Calculated properties

Crystal  Symmetry  Case  Functional  Remark  Result
orthorhombic dicobalt silicide  -  -  DFT-r2SCAN  -  density of states within about 0.4 eV of the Fermi level 0.665 states/eV per atom; spin polarisation near the Fermi level -31.51 %; largest spin moment on one atom 1.073 μB
C1 Hf5 N5 Nb1  P3m1  -  r2SCAN+D3(BJ)-ATM  -  density of states within about 0.4 eV of the Fermi level 0.287 states/eV per atom
C2 Ge1 Si3  P2_1  -  revPBE+D3(BJ)  -  density of states within about 0.4 eV of the Fermi level 0.173 states/eV per atom
Nb4CN2  I-4m2  neutral N vacancy (site 1 of 2), 35-atom cell  r2SCAN+SOC  -  density of states within about 0.4 eV of the Fermi level 0.438 states/eV per atom
Li3 Mg1  Fm-3m  -  DFT (LDA)  -  density of states within about 0.4 eV of the Fermi level 0.491 states/eV per atom; shear modulus (Hill average) 7.11 GPa; Young's modulus (Hill average) 19.16 GPa; energy of mixing from Li and Mg in the Im-3m structure -43.56 meV/atom; Poisson's ratio (Hill average) 0.348
vanadium diselenide (VSe2)  -  Ti_V center in a sheet, biaxially strained in plane by +1.6%, doped at 1 in 12  DFT-PBEsol  not the ground state  density of states within about 0.4 eV of the Fermi level 0.570 states/eV per atom; spin polarisation near the Fermi level -0.05 %; net spin moment of the cell 6.495 μB; largest spin moment on one atom 0.687 μB
Ru2Pt  R32  neutral Pt vacancy, 24-atom cell  DFT-r2SCAN  -  density of states within about 0.4 eV of the Fermi level 1.062 states/eV per atom
Hf1 Se10 Ti4  P-3m1  -  SCAN  -  density of states within about 0.4 eV of the Fermi level 0.227 states/eV per atom
AgGaO2  P3m1  neutral Ag vacancy, 36-atom cell  DFT-r2SCAN  doubtful  density of states within about 0.4 eV of the Fermi level 0.225 states/eV per atom
Li2 Nb1 O2  P-3m1  -  SCAN  -  density of states within about 0.4 eV of the Fermi level 0.184 states/eV per atom
Ga4 N1 P3  P-43m  -  optB88-vdW  doubtful  density of states within about 0.4 eV of the Fermi level 0.044 states/eV per atom
N2 Ta1 V1  Cm  C_N center (site 2 of 6), C doping level: 16.7%  WC  -  density of states within about 0.4 eV of the Fermi level 0.187 states/eV per atom